revM06 gives Ca2C in Fm-3m a volume of 20.8 Å³/atom.